{"compound": "Zn_Ti in a-Ti42Si8N50", "system": "averaged over the different sites", "method": "PBEsol on r2SCAN geometries", "remark": "not checked against measurements; a learned potential made the glass; sites were chosen for an easy hop of the host's atom", "attractive interaction energy with a neighbouring Ti vacancy (negative if repulsive) [eV]": 0.28, "activation barrier for a jump into an adjacent vacant Ti site [eV]": 0.29}